Mn₂Pd₃Al [P4mm, tetragonal], FM by PBEsol => volume 14.3 Å^3/atom
VS₂ [R3m, rhombohedral], using the TaS₂ cell parameters by r2SCAN+D3(BJ) => total magnetic moment per atom 0.33 μB per atom
Mo2Co5Rh [Amm2], +1% biaxial strain in the (010) plane by PBEsol => calculated band-gap energy 0.00 eV
VNiGe [P4/nmm, tetragonal] by MACE-MPA-0 (machine-learned potential) (remark: without LO-TO splitting) => highest Γ-point phonon frequency 281 cm⁻¹
Ta2O5 [C2/m] by HSE06+D3(BJ) => G_VRH 59.18 GPa, Young's modulus E in the Hill approximation 163.4 GPa, Poisson's ratio (Hill) 0.381, vL (polycrystal) 6.314 km s⁻¹, polycrystalline transverse sound velocity 2.770 km s⁻¹, ΘD (elastic) 390.2 K; vs experiment: Ta2O5 (phase not stated): shear modulus 58 GPa (effective C44 of textured sputtered film, surface acoustic waves), Young's modulus 119 GPa (film, e-beam deposited on Co-Cr substrate), Poisson's ratio 0.29 (film), longitudinal speed of sound 4.8 km/s (textured sputtered film, surface acoustic waves), transverse speed of sound 2.6 km/s (textured sputtered film, surface acoustic waves)
InGaPSb [Pmmm, orthorhombic] by mBEEF (remark: doubtful: it includes the strain energy of another functional's geometry) => formation energy per atom 0.35 eV/atom
Ti5Fe [Cmmm] by HSE06 => calculated band-gap energy 0.00 eV
cubic perovskite CaRuO₃ by RPA@r2SCAN => formation energy per atom -1.80 eV/atom
WAlO₄ [C2/m, monoclinic] by r2SCAN0 => calculated lowest direct bandgap 3.350 eV
OsP₄ [C222₁, orthorhombic] by r2SCAN+rVV10 => volume 15.5 Å^3/atom
CaIn₂SiO₆ [Cc, monoclinic], under an applied pressure of 6 GPa by PBEsol => electron band mass 0.35 m_e
CB4Cl6O [R3m], at 0.5 GPa by LDA => calculated band-gap energy 3.86 eV
SnAu₂H₈ [P1̄, triclinic] by r2SCAN+D3(BJ) => ρ 7.065 g/cm3, ⟨dNN⟩ 1.734 Å, lattice constant a 4.585 Å, b-axis length 4.970 Å, lattice parameter c 6.104 Å, average distance from the H site to the atoms in its nearest-neighbour shell 1.829 Å
Li₂Ta₂SeTe₃ [P3m1, trigonal], under an applied pressure of 4 GPa by SCAN (remark: doubtful: the cell isn't fully relaxed) => hole effective mass (harmonic mean over directions) 0.750 m_e
LaNiO₆Br [P312, trigonal], using the LaNiO₆I cell parameters by r²SCAN => total magnetic moment per atom 0.22 μB per atom
Mn2Fe3Co2 [Cm] by PET-OMat-S (machine-learned potential) => volume 11.3 Å^3/atom